Simulation summary

Within HSE06@PBE, the (010) surface plane of CdAs (space group No. 61) (d_slab = 11.7 Å) is found to have an E_vac − E_VBM of 4.91 eV.